Task: estimate the r2SCAN (on a learned potential's structures, which DFT didn't relax again where its forces were small, with any size correction from that potential's own relaxations) result for tetragonal Mg$_2$NF (I4$_1$/amd, tetragonal) (ion: Mg, by: vacancy, directions: 1).
Answer: activation energy for magnesium vacancy hopping 0.56 eV